{"formula": "non-crystalline In–Ga–Zn oxide with [In]:[Ga]:[Zn] = 1:4:1", "case": "Ga atom (bonded to 5 O; 3.20 Å from the defect) at an O vacancy (charge 0; the missing O was bonded to 3 In and 1 Ga; nearest metals Ga at 1.6 Å, In at 1.8 Å, In at 2.6 Å, In at 2.7 Å and Ga at 3.2 Å)", "xc": "DFT-r2SCAN", "remark": "not checked against measurements; a learned potential made the glass; with the core hole its sign may differ", "initial-state ΔBE(Ga 1s) vs. the Ga mean in the defect-free film [eV]": 0.46, "ΔEB(Ga 1s, initial state) with respect to the same site in the defect-free cell [eV]": 0.12}
{"formula": "amorphous Ga-Zn mixed oxide with a molar Ga-to-Zn ratio of 2:1", "case": "Ga atom (neighbours O at 1.83, 1.84, 1.88 and 1.92 Å; nearest metal Ga at 3.09 Å; 2.63 Å from the defect) at an O vacancy (charge +2; the missing O was bonded to 2 Ga and 1 Zn; nearest metals Ga at 2.3 Å, Ga at 2.5 Å, Ga at 2.6 Å, Zn at 3.1 Å and Ga at 3.4 Å)", "xc": "DFT-r2SCAN", "remark": "not checked against measurements; a learned potential made the glass; without the cell's charged background, about 0.2 eV higher per unit of positive charge; with the core hole its sign may differ", "initial-state ΔBE(Ga 1s) vs. the Ga mean in the defect-free film [eV]": 0.46, "ΔEB(Ga 1s, initial state) with respect to the same site in the defect-free cell [eV]": 0.49}
{"formula": "amorphous In-Ga mixed oxide with a molar In-to-Ga ratio of 1:5", "case": "Ga atom (bonded to 5 O; to 4 O without the defect; 4.00 Å from the defect) at interstitial H (charge +1; as a hydroxyl; nearest metals Ga at 2.4 Å, Ga at 2.5 Å, Ga at 2.9 Å, In at 3.0 Å and Ga at 3.1 Å)", "xc": "DFT-r2SCAN", "remark": "not checked against measurements; a learned potential made the glass; includes a lasting rearrangement of the glass; without the cell's charged background, about 0.2 eV higher per unit of positive charge; with the core hole its sign may differ", "initial-state ΔBE(Ga 1s) vs. the Ga mean in the defect-free film [eV]": 0.32, "ΔEB(Ga 1s, initial state) with respect to the same site in the defect-free cell [eV]": 0.11}
{"formula": "amorphous In-Ga mixed oxide with a molar In-to-Ga ratio of 1:2", "case": "Ga atom (bonded to 4 O; to 5 O without the defect; 2.81 Å from the defect) at interstitial H (charge -1; as a hydroxyl; nearest metals Ga at 2.4 Å, In at 2.7 Å, Ga at 2.8 Å, Ga at 3.1 Å and Ga at 3.2 Å)", "xc": "DFT-r2SCAN", "remark": "not checked against measurements; a learned potential made the glass; metals trap two of the electrons, and in HSE06 such forms are almost never as stable as charge +1; includes a lasting rearrangement of the glass; without the cell's charged background, about 0.2 eV higher per unit of positive charge; with the core hole its sign may differ", "initial-state ΔBE(Ga 1s) vs. the Ga mean in the defect-free film [eV]": 0.10, "ΔEB(Ga 1s, initial state) with respect to the same site in the defect-free cell [eV]": 0.43}
{"formula": "amorphous Ga-Zn mixed oxide with a molar Ga-to-Zn ratio of 5:1", "case": "Ga atom (bonded to 4 O; 2.66 Å from the defect) (the lower in shift of 2 such) at an O vacancy with two H 2.7 and 4.2 Å away (charge +2; as one H on metal and a hydroxyl; the missing O was bonded to 3 Ga; the metals nearest to the vacant site are Ga at 2.0 Å, Ga at 2.1 Å, Ga at 2.4 Å, Ga at 2.8 Å and Ga at 3.4 Å)", "xc": "DFT-r2SCAN", "remark": "not checked against measurements; a learned potential made the glass; without the cell's charged background, about 0.2 eV higher per unit of positive charge; with the core hole its sign may differ", "initial-state ΔBE(Ga 1s) vs. the Ga mean in the defect-free film [eV]": 0.15, "ΔEB(Ga 1s, initial state) with respect to the same site in the defect-free cell [eV]": 0.29}
{"formula": "amorphous In-Ga mixed oxide with a molar In-to-Ga ratio of 1:1", "case": "Ga atom (bonded to 5 O; 3.52 Å from the defect) at an O vacancy (charge 0; the missing O was bonded to 1 In and 2 Ga; nearest metals Ga at 1.5 Å, In at 1.6 Å, Ga at 2.6 Å, Ga at 3.3 Å and In at 3.4 Å)", "xc": "DFT-r2SCAN", "remark": "not checked against measurements; a learned potential made the glass; with the core hole its sign may differ", "initial-state ΔBE(Ga 1s) vs. the Ga mean in the defect-free film [eV]": -0.12, "ΔEB(Ga 1s, initial state) with respect to the same site in the defect-free cell [eV]": -0.01}
{"formula": "non-crystalline Ga2O3", "case": "Ga atom (bonded to 4 O; 3.27 Å from the defect) at an O vacancy holding two H (charge +2; as one H on metal and a hydroxyl; the missing O was bonded to 3 Ga; nearest metals Ga at 1.8 Å, Ga at 1.9 Å, Ga at 2.3 Å, Ga at 3.0 Å and Ga at 3.7 Å)", "xc": "DFT-r2SCAN", "remark": "not checked against measurements; a learned potential made the glass; without the cell's charged background, about 0.2 eV higher per unit of positive charge; with the core hole its sign may differ", "initial-state ΔBE(Ga 1s) vs. the Ga mean in the defect-free film [eV]": 0.56, "ΔEB(Ga 1s, initial state) with respect to the same site in the defect-free cell [eV]": 0.13}
{"formula": "low-density amorphous structure of InGaZnO4 at 5.53 grams per cubic centimetre", "case": "Ga atom (bonded to 4 O; 3.51 Å from the defect) at an O vacancy with one H 2.5 Å away (charge -1; as H on metal; the missing O was bonded to 4 In; the metals nearest to the vacant site are In at 1.9 Å, In at 2.0 Å, In at 2.5 Å, In at 2.7 Å and Ga at 3.6 Å)", "xc": "DFT-r2SCAN", "remark": "not checked against measurements; a learned potential made the glass; metals trap two of the electrons, and in HSE06 such forms are almost never as stable as charge +1; includes a lasting rearrangement of the glass; without the cell's charged background, about 0.2 eV higher per unit of positive charge; with the core hole its sign may differ", "initial-state ΔBE(Ga 1s) vs. the Ga mean in the defect-free film [eV]": -0.17, "ΔEB(Ga 1s, initial state) with respect to the same site in the defect-free cell [eV]": -0.02}
{"formula": "amorphous Ga-Zn oxide (Ga:Zn = 1:1)", "case": "Ga atom (bonded to 4 O; 2.41 Å from the defect) at interstitial H (charge +1; as a hydroxyl; nearest metals Zn at 2.3 Å, Zn at 2.3 Å, Ga at 2.4 Å, Zn at 2.5 Å and Ga at 3.0 Å)", "xc": "DFT-r2SCAN", "remark": "not checked against measurements; a learned potential made the glass; without the cell's charged background, about 0.2 eV higher per unit of positive charge; with the core hole its sign may differ", "initial-state ΔBE(Ga 1s) vs. the Ga mean in the defect-free film [eV]": 0.02, "ΔEB(Ga 1s, initial state) with respect to the same site in the defect-free cell [eV]": 0.31}
{"formula": "amorphous In-Ga-Zn oxide (In:Ga:Zn = 1:3:2)", "case": "Ga atom (with a share of the trapped electrons; neighbours O at 1.88, 1.88 and 1.90 Å; nearest metal Zn at 2.49 Å; 1.61 Å from the defect) at an O vacancy with one H 3.6 Å away (charge -1; as H on metal; the missing O was bonded to 1 Ga and 3 Zn; the metals nearest to the vacant site are Zn at 1.2 Å, Ga at 1.6 Å, Zn at 2.4 Å, Ga at 3.0 Å and Ga at 3.5 Å)", "xc": "DFT-r2SCAN", "remark": "not checked against measurements; a learned potential made the glass; metals trap two of the electrons, and in HSE06 such forms are almost never as stable as charge +1; without the cell's charged background, about 0.2 eV higher per unit of positive charge; with the core hole its sign may differ", "initial-state ΔBE(Ga 1s) vs. the Ga mean in the defect-free film [eV]": -0.22, "ΔEB(Ga 1s, initial state) with respect to the same site in the defect-free cell [eV]": -0.13}
{"formula": "non-crystalline In–Ga–Zn oxide with [In]:[Ga]:[Zn] = 2:1:2", "case": "Ga atom (neighbours O at 1.81, 1.84 and 1.93 Å; H at 1.60 Å; nearest metal Ga at 3.05 Å; 1.6 Å from the defect) at an O vacancy holding two H (charge +2; as one H on metal and a hydroxyl; the missing O was bonded to 1 In, 1 Ga and 1 Zn; nearest metals Ga at 1.7 Å, In at 2.3 Å, Zn at 2.4 Å, In at 3.3 Å and Zn at 3.4 Å)", "xc": "DFT-r2SCAN", "remark": "not checked against measurements; a learned potential made the glass; without the cell's charged background, about 0.2 eV higher per unit of positive charge; with the core hole its sign may differ", "initial-state ΔBE(Ga 1s) vs. the Ga mean in the defect-free film [eV]": 0.67, "ΔEB(Ga 1s, initial state) with respect to the same site in the defect-free cell [eV]": 0.61}
{"formula": "non-crystalline In–Ga–Zn oxide with [In]:[Ga]:[Zn] = 5:1:6", "case": "Ga atom (bonded to 5 O; 3.66 Å from the defect) at an O vacancy with one H 2.7 Å away (charge -1; as H on metal; the missing O was bonded to 1 In and 3 Zn; the metals nearest to the vacant site are Zn at 1.6 Å, Zn at 1.8 Å, In at 2.0 Å, Zn at 2.2 Å and Zn at 3.1 Å)", "xc": "DFT-r2SCAN", "remark": "not checked against measurements; a learned potential made the glass; it may ionize in a larger cell; metals trap two of the electrons, and in HSE06 such forms are almost never as stable as charge +1; without the cell's charged background, about 0.2 eV higher per unit of positive charge; with the core hole its sign may differ", "initial-state ΔBE(Ga 1s) vs. the Ga mean in the defect-free film [eV]": -0.07, "ΔEB(Ga 1s, initial state) with respect to the same site in the defect-free cell [eV]": -0.11}
{"formula": "amorphous In-Ga mixed oxide with a molar In-to-Ga ratio of 2:1", "case": "Ga atom (bonded to 4 O and 1 H; to 5 O without the defect; 1.77 Å from the defect) at an O vacancy holding two H (charge +2; as one H on metal and a hydroxyl; the missing O was bonded to 1 In and 2 Ga; nearest metals Ga at 1.8 Å, Ga at 2.0 Å, In at 2.6 Å, In at 3.3 Å and In at 3.3 Å)", "xc": "DFT-r2SCAN", "remark": "not checked against measurements; a learned potential made the glass; includes a lasting rearrangement of the glass; without the cell's charged background, about 0.2 eV higher per unit of positive charge; with the core hole its sign may differ", "initial-state ΔBE(Ga 1s) vs. the Ga mean in the defect-free film [eV]": 0.55, "ΔEB(Ga 1s, initial state) with respect to the same site in the defect-free cell [eV]": 0.43}
{"formula": "non-crystalline In–Ga–Zn oxide with [In]:[Ga]:[Zn] = 3:2:1", "case": "Ga atom (bonded to 4 O; 2.38 Å from the defect) at interstitial H (charge -1; as H on metal; nearest metals Ga at 1.7 Å, Zn at 1.7 Å, Ga at 2.4 Å, In at 2.9 Å and In at 2.9 Å)", "xc": "DFT-r2SCAN", "remark": "not checked against measurements; a learned potential made the glass; usually not the lowest form at this charge; without the cell's charged background, about 0.2 eV higher per unit of positive charge; with the core hole its sign may differ", "initial-state ΔBE(Ga 1s) vs. the Ga mean in the defect-free film [eV]": -0.07, "ΔEB(Ga 1s, initial state) with respect to the same site in the defect-free cell [eV]": -0.19}
{"formula": "amorphous Ga-Zn oxide (Ga:Zn = 1:2)", "case": "Ga atom (bonded to 4 O; 2.46 Å from the defect) at interstitial H (charge -1; as a hydroxyl; nearest metals Ga at 2.5 Å, Zn at 2.6 Å, Zn at 2.7 Å, Zn at 2.8 Å and Ga at 2.8 Å)", "xc": "DFT-r2SCAN", "remark": "not checked against measurements; a learned potential made the glass; metals trap two of the electrons, and in HSE06 such forms are almost never as stable as charge +1; without the cell's charged background, about 0.2 eV higher per unit of positive charge; with the core hole its sign may differ", "initial-state ΔBE(Ga 1s) vs. the Ga mean in the defect-free film [eV]": 0.18, "ΔEB(Ga 1s, initial state) with respect to the same site in the defect-free cell [eV]": 0.50}
{"formula": "amorphous In-Ga-Zn oxide (In:Ga:Zn = 3:1:1)", "case": "Ga atom (bonded to 5 O; 3.28 Å from the defect) at an O vacancy holding one H (charge +1; as H on metal; the missing O was bonded to 3 In; nearest metals In at 2.0 Å, In at 2.1 Å, In at 2.3 Å, Zn at 2.8 Å and Ga at 3.3 Å)", "xc": "DFT-r2SCAN", "remark": "not checked against measurements; a learned potential made the glass; includes a lasting rearrangement of the glass; without the cell's charged background, about 0.2 eV higher per unit of positive charge; with the core hole its sign may differ", "initial-state ΔBE(Ga 1s) vs. the Ga mean in the defect-free film [eV]": -0.17, "ΔEB(Ga 1s, initial state) with respect to the same site in the defect-free cell [eV]": 0.00}